Computed values

Crystal, Space group, Case, Theory, Highest zone-center phonon frequency of the computed cell [1/cm]
WS2, -, sheet, PET-OMat-S (machine-learned potential), 415.0
NaBO2, "Amm2, orthorhombic", -, PBE, 1563